Calculated properties

## NbVLi2O6 [R-3], constrained to the Li2TaNbO6 lattice
HSEsol results
calculated E_gap: 2.23 eV

## AgLi4F5 [R-3m]
DFT-r2SCAN results
calculated E_gap: 2.63 eV